With DFT-LDA, we obtain for InSc2N3(110) (space group I4/mmm) (6.9-Å-thick slab) a theoretical Eg (direct) of 1.103 eV.

With GGA-PBEsol, we obtain for Al2InP2As(11-20) (space group P3m1) (8.0-Å-thick slab) a theoretical Eg (direct) of 1.477 eV.